Within ωB97M-V//ωB97X-D3(BJ), the gas-phase ligand exchange RhCl(CO)2 + Si2H6 → RhH(CO)2 + SiH3SiH2Cl is found to have a Eckart tunneling factor at the highest transition state (100 °C) of 1, a Eckart tunneling factor at the highest transition state (200 °C) of 1, a Eckart tunneling factor at the highest transition state (300 °C) of 1 and a Eckart tunneling factor at the highest transition state (400 °C) of 1.
Within r2SCAN+rVV10, the reaction RuCp2 → C10H9Ru* + H* (by C-H scission; RuCp2 = bis(cyclopentadienyl)ruthenium) at a full inhibitor layer of butanethiol (bound by BuSH → C4H9S* + ½ H2; 6.1 per nm²), less one molecule per cell, on Cu (111), bare (1.48 nm² surface unit cell) is found to have a reacting C-H distance at the transition state of 1.72 Å, a reacting H-Cu distance at the transition state of 1.57 Å and a reacting C-Cu distance at the transition state of 2.09 Å.
The reaction [C6H6N]* + MoO2Cl2 → Cl* + [C6H6N]MoO2Cl at a full inhibitor layer of aniline (bound by aniline + OH* → C6H6N* + H2O; 2.7 per nm²), less one molecule per cell, on a-TiO$_{2}$ with a surface OH coverage of 4.1 per nm² (surface cell area 1.46 nm², p = 10 Pa) was studied in transition-state theory on rev-vdW-DF2//r2SCAN+rVV10 (remark: not checked against measurements; a higher saddle may lie on the way; an unconfirmed saddle; one patch of a glass that a learned potential made; the separated products may be too high; with estimated vibrations), where its log10 of the net rate per site in s⁻¹, ignoring competing reactions (250 °C) equals 4.0, its log10 of the net rate per site in s⁻¹, ignoring competing reactions (400 °C) equals 3.3 and its log10 of the net rate per site in s⁻¹, ignoring competing reactions (550 °C) equals 2.6.
Within HSE06-D3(BJ)//r2SCAN+rVV10, a full inhibitor layer of aniline (bound by aniline + OH* → C6H6N* + H2O) on hydroxyl-covered wurtzite ZnO(0001) (bridging OH coverage 5.6 nm⁻²) (grafting density 4.9 molecules/nm², 1.44 nm² simulation cell) (remark: r2SCAN+rVV10 missed its lab check on layers' densities and losses; the full layer is unfavourable at 200 °C and 100 Pa) is found to have a mean reaction energy per molecule of -0.08 eV and a reaction energy of putting back the most weakly held molecule of 0.33 eV.
Within r2SCAN-D4//ωB97X-D3(BJ), the gas-phase dissociative ionization e⁻ + GaMe2(NCO) → GaMe2⁺ + NCO + 2 e⁻ (remark: not checked against measurements) is found to have a thermochemical threshold energy at 0 K of 10.55 eV.
the reaction Al(CH3)3Cl* → Al(CH3)2Cl* + CH3* on Mo(111) was studied in rev-vdW-DF2, where its Al-C distance in the transition state (breaking bond) equals 2.85 Å, its magnitude of the transition state's imaginary frequency (rigid slab) equals 84 cm-1, its net Bader charge on the adsorbate in the transition state equals -0.80 e and its zero-point correction to the forward barrier equals -0.01 eV.
Within DD-PBE0 on HSE06 geometries, a magnesium–hydrogen defect pair (Mg$_\text{Si}$–H$_\text{i}$) in 4H-SiC in P6$_{3}$mc, hexagonal (4H stacking, Q = +1 e, electron spin 1, quasi-cubic (k) Si position, symmetry ≈ Cs) is found to have a net spin on all the C atoms of 1.82 electrons, a net spin on all the H atoms of 0.00 electrons, a net spin on all the Mg atoms of 0.09 electrons and a net spin on all the Si atoms of 0.09 electrons.
Rh on Al's site in alpha-Al2O3 in R-3c (neutral, 1e20 defects/cm³, 300 K, relaxation-time approximation) was studied in HSE06 (partly with r2SCAN force constants) + T-matrix and Boltzmann transport (remark: the same calculation in r2SCAN missed its lab check), where its phonon frequency (below which 50% of the heat is carried) equals 4.3 THz and its phonon mean free path (below which 50% of the heat is carried) equals 46 nm.
CH$_{3}$CH$_{2}$CH$_{3}$(a) → CH$_{3}$CH$_{2}$CH$_{2}$(a) + H(a) on the Ru(10$\bar{1}$1) facet was studied in harmonic transition-state theory on r2SCAN+rVV10//rev-vdW-DF2 (remark: the same calculation in rev-vdW-DF2 missed its lab check on barriers), where its log10 of the forward rate constant in s⁻¹ (200 °C) equals 7.7, its log10 of the forward rate constant in s⁻¹ (300 °C) equals 8.4, its log10 of the forward rate constant in s⁻¹ (400 °C) equals 9.0, its log10 of the backward rate constant in s⁻¹ (300 °C, per site at unit coverages) equals 2.4 and its log10 of the reaction probability per collision from the gas (300 °C) equals -1.7.
the (10-14)[1-210] symmetric tilt grain boundary in AlB2-type TiB2 was studied in DFT-PBEsol (remark: not checked against measurements), where its work of separation equals 5.67 J/m².
Within HSE06 on r2SCAN geometries, an O atom (bonded to 1 In and 2 Ga; 3.15 Å from the defect) at an O vacancy holding two H (charge +2; as one H on metal and a hydroxyl; the missing O was bonded to 1 In, 1 Ga and 1 Zn; nearest metals Ga at 1.8 Å, In at 2.1 Å, Zn at 2.6 Å, Ga at 3.1 Å and Zn at 3.8 Å) in InGaZnO$_{4}$ in a low-density amorphous state at 4.75 g/cm³ (remark: such values missed their lab check; a learned potential made the glass) is found to have a quadrupole coupling C_Q of ¹⁷O of 3.83 MHz.
Within ωB97X-D3(BJ), the gas-phase insertion NbBr5 + SiCl2 → Nb(SiBrCl2)Br4 is found to have a reaction entropy at 298 K and 1 bar of -179.5 J/(mol K) and a zero-point contribution to the reaction enthalpy of 6.5 kJ/mol.
A surface O atom (bonded to H and Si, and to Hf of the adsorbate; level with the adsorbate-free surface's top heavy atom) beside the adsorbed product of the step O-Hf(C5H5)(NMe2)2* → O-Hf(C5H5)(NMeCH2)* + HNMe2 (earlier: HfCp(NMe2)3 binds at O-H and loses NMe2 as HNMe2) on (101)-oriented α-cristobalite SiO$_{2}$ with a single-silanol surface concentration of 4.9 × 10¹⁴ cm⁻² (adsorbed at a surface density of 0.61 × 10¹⁴ per cm²) was studied in HSE06 ΔSCF on r2SCAN+rVV10 geometries (remark: its lab check passed, but had no case like this; the product may have lower forms), where its core-level O 1s binding energy (from the vacuum level of the adsorbate-free surface, calibrated to one measured line) equals 539.44 eV and its core-level O 1s binding-energy shift (relative to the substrate's own line) equals 1.49 eV.
Pca2₁ ZrO$_{2}$ with 3.12% Gd on cation sites and 1.56% F on anion sites (at zero stress, one Zr$_{31}$GdO$_{63}$F SQS realization, spatially uniform switching, roles of polar and spacer layers exchanged) was studied in HSE06 on r2SCAN+rVV10 geometries (remark: 4f levels left out), where its computed band gap (at the transition state) equals 5.77 eV.
A Ga atom (neighbours O at 1.79, 1.87, 1.87 and 1.90 Å; nearest metal Ga at 3.03 Å; 4.38 Å from the defect) at an O vacancy (charge +1; the missing O was bonded to 1 In, 1 Ga and 2 Zn; nearest metals Ga at 1.8 Å, Zn at 2.2 Å, In at 2.5 Å, Zn at 2.6 Å and Zn at 3.2 Å) in amorphous 1:1:4 indium-gallium-zinc oxide was studied in LAK on r2SCAN geometries (remark: a learned potential made the glass; this form is never the stable one in HSE06), where its net s spin on the atom (in its PAW sphere) equals 0.006 electrons, its net p spin on the atom (in its PAW sphere) equals 0.006 electrons and its net d spin on the atom (in its PAW sphere) equals 0.002 electrons.
Within r2SCAN molecular dynamics, a recoiling N atom in Si3N4 (β-Si3N4 structure, off the threefold axes, bonded to 3 Si, 182-atom cell at 0 K, kicked along [-0.5 1 -0.5 -0.02], 62° from pointing at a bonded neighbour, on a line that passes 0.0 Å from the N atom 4.8 Å ahead, one trajectory after a recoil of 29.7 eV) is found to have a potential energy over the perfect crystal's (at 25.64 fs) of 20.70 eV, a potential energy over the perfect crystal's (at 39.35 fs) of 24.37 eV, a potential energy over the perfect crystal's (at 60.17 fs) of 22.80 eV, a potential energy over the perfect crystal's (at 86.56 fs) of 18.28 eV, a potential energy over the perfect crystal's (at 131.6 fs) of 19.14 eV and a potential energy over the perfect crystal's (at 196.33 fs) of 18.32 eV.